Calculated properties

r²SCAN+rVV10 gives the (10-1) surface of NbS<sub>3</sub>-HP (space group P2<sub>1</sub>/m, monoclinic) a surface energy γ of 0.20 J/m². r²SCAN predicts that the (310) surface of calcium beryllium telluride CaBe<sub>2</sub>Te<sub>3</sub> (space group Imm2, orthorhombic) has a surface energy γ of 0.32 J/m². r²SCAN predicts that the (111) surface of low-temperature tetragonal (LTT) Nd<sub>2</sub>NiO<sub>4</sub> has a surface energy γ of 1.19 J/m². r²SCAN gives the (10-12) surface of yttrium scandium nitride YSc<sub>2</sub>N<sub>3</sub> (space group P-3m1, trigonal) a surface energy γ of 1.19 J/m². r²SCAN+rVV10 gives the (001) surface of Cu<sub>2</sub>Sn intermetallic (space group P4/nmm, tetragonal) a surface energy γ of 0.97 J/m². r²SCAN+rVV10 gives the (110) surface of mercury chloride HgCl<sub>2</sub> (space group Pnma, orthorhombic) a surface energy γ of 0.17 J/m². r²SCAN predicts that the (10-14) surface of ScCrC2 (space group P63/mmc) has a surface energy γ of 2.25 J/m². r²SCAN gives the (110) surface of L12 ScAl3 (space group Pm-3m) a surface energy γ of 1.56 J/m². r²SCAN gives the (102) surface of BaPdGa (space group Pnma) (remark: perhaps lowered by a distortion) a surface energy γ of 0.55 J/m². r²SCAN+rVV10 gives the (20-1) surface of Cs<sub>2</sub>S<sub>3</sub>Si (space group C2/m, monoclinic) a surface energy γ of 0.26 J/m². r²SCAN+rVV10 predicts that the (110) surface of Ag2SbSe3 (space group Pnma) has a surface energy γ of 0.53 J/m². PBEsol gives the (001) surface of Mg<sub>3</sub>ZnGa<sub>3</sub> intermetallic (space group C2/m, monoclinic) a surface energy γ of 0.86 J/m². PBEsol predicts that the (131) surface of Ba6Bi3O (space group Cmc21) has a surface energy γ of 0.38 J/m². r²SCAN predicts that the (11-2) surface of gallium vanadium oxide GaV<sub>3</sub>O<sub>9</sub> (space group C2/c, monoclinic) (remark: perhaps lowered by a distortion) has a surface energy γ of 0.80 J/m². r²SCAN gives the (11-20) surface of Ta<sub>2</sub>MnFe<sub>3</sub> intermetallic (space group P6<sub>3</sub>/mmc, hexagonal) a surface energy γ of 2.76 J/m². r²SCAN predicts that the (10-1) surface of Mg<sub>6</sub>S<sub>5</sub>Se (space group C2/m, monoclinic) has a surface energy γ of 0.47 J/m². r²SCAN predicts that the (01-18) surface of GeTeZr<sub>2</sub> (space group R3m, rhombohedral) has a surface energy γ of 1.05 J/m². r²SCAN gives the (105) surface of lead bismuth niobium oxide PbBi<sub>2</sub>Nb<sub>2</sub>O<sub>9</sub> (space group I4/mmm, tetragonal) a surface energy γ of 0.68 J/m². r²SCAN gives the (210) surface of tantalum niobium boride Ta<sub>2</sub>NbB<sub>2</sub> (space group P4/mbm, tetragonal) a surface energy γ of 3.45 J/m². r²SCAN gives the (10-10) surface of SrCo2Ga3 (space group P6/mmm) a surface energy γ of 0.99 J/m². r²SCAN predicts that the (01-1) surface of hafnium zirconium oxide Hf<sub>3</sub>ZrO (space group P-1, triclinic) has a surface energy γ of 2.19 J/m². r²SCAN+rVV10 predicts that the (110) surface of Ag<sub>2</sub>GeTe<sub>4</sub>Zn (space group I-4, tetragonal) has a surface energy γ of 0.56 J/m². r²SCAN predicts that the (1 0 0) NdAg₈Zn₄ surface (space group I4/mmm) has a surface energy γ of 1.04 J/m². r²SCAN+rVV10 gives the (110) surface of CdGe<sub>2</sub>P<sub>4</sub>Zn (space group I-4, tetragonal) a surface energy γ of 0.93 J/m².